ScNiPd3In (space group #160) | PBEsol | lowest optical phonon at the zone centre (negative if imaginary) -59.93 cm⁻¹
Ir5Al (space group #123) | r2SCAN | lowest optical phonon at the zone centre (negative if imaginary) 57.11 cm⁻¹
Sb2S2Se (space group #160) | PET-OMAD-S+D3(BJ) (machine-learned potential) | lowest optical phonon at the zone centre (negative if imaginary) 52.99 cm⁻¹
Sc5Ga4 (space group C2/m) | HSE06 | lowest optical phonon at the zone centre (negative if imaginary) 83.21 cm⁻¹